Computed values

Calculations on the reaction [C2H2N3]* + Hf(NMe2)4 → NMe2* + [C2H2N3]Hf(NMe2)3 (Hf(NMe2)4 = tetrakis(dimethylamido)hafnium) at a full inhibitor layer of 1,2,4-triazole (bound by triazole + OH* → C2H2N3* + H2O; 3.4 per nm²), less one molecule per cell, on amorphous SiO2 with 4.1 OH per 100 Å² of surface (1.45 nm² supercell) with r2SCAN+rVV10 (remark: not checked against measurements; one patch of a glass that a learned potential made; the slab has a lower form) yield a transition-state energy (relative to the separated reactants) of -0.79 eV, an activation barrier (from the adsorbed state) of 0.41 eV, a reaction energy (from the separated reactants to the adsorbed products) of -2.08 eV and a reaction energy (from the separated reactants to the separated products) of -0.82 eV.